Calculated properties

| Formula | Symmetry | System | Method | E(ε) − E(0) [meV per atom] | Shear stress [GPa] |
|---|---|---|---|---|---|
| ordered Hg0.8Cd0.2Se0.2Te0.8 | R3m, No. 160 | +2.4% shear strain between [11-20] and [0001] | PET-OMat-S+D3(BJ) (machine-learned potential) | 0.621 | 0.255 |